Computed values

PbSnS2(1 0 0) surface (space group Pmmn, orthorhombic), 6.2 Å thick by DFT-HSE06 => calculated band gap Eg 0.00 eV [expt.: bulk PbSnS2 (Pnma): optical gap 1.05 eV]
Li2CuAs (space group Cmcm, orthorhombic) by DFT-PBEsol => formation energy from the elements -0.49 eV/atom
AgNCO (space group R-3), neutral C vacancy, 24-atom cell by DFT-HSE06 => average displacement of first-nearest-neighbor atoms away from the defect site -1.123 Å, greatest distance moved by any host atom 1.247 Å
BaPdP (space group P6_3/mmc, hexagonal) by OFR2 (remark: doubtful: it includes the strain energy of another functional's geometry) => formation energy from the elements -1.02 eV/atom
Ag2SO3 (space group P2_1/c, monoclinic), gallium-on-sulfur substitution (GaS), on 1 of 8 sublattice sites by r2SCAN+rVV10 => total spin moment per cell 0.992 μ_B, largest local spin magnetic moment μ_spin 0.244 μ_B
NiCu5(0 1 0) surface (space group Amm2, orthorhombic), 3.8 Å thick by DFT-HSE06 => density of electronic states g(E) within roughly 0.2 eV on either side of the Fermi level 0.242 states/eV per atom, spin polarization ratio near the Fermi energy 0.49 %, largest local spin magnetic moment μ_spin 1.020 μ_B
TiNb2Mn3(1 1 0) surface (space group P4/mmm, tetragonal), 4.2 Å thick by AM05 (remark: doubtful) => spin polarization ratio near the Fermi energy -27.58 %
ordered Mg0.5Zn0.5S(11-20) surface (space group P3m1, trigonal), 7.8 Å thick by DFT-HSE06 => calculated band gap Eg 4.10 eV